compound  space group  system  functional  distance from the Au atom to its nearest neighbour, B (charge +1) [Å]  distance from the Au atom to its nearest neighbour, B (charge 0) [Å]  distance from the Au atom to its nearest neighbour, B (charge -1) [Å]
zinc-blende BP  F-43m  interstitial Au  DD-RSH-CAM  2.01  2.02  1.96